Computed values

crystal; symmetry; system; theory; theoretical smallest direct band-gap energy Eg,dir [eV]
Cs5At4Cl; No. 38; no spin; r2SCAN+rVV10; 3.24
RbBr5; No. 100; -; HSE06; 2.06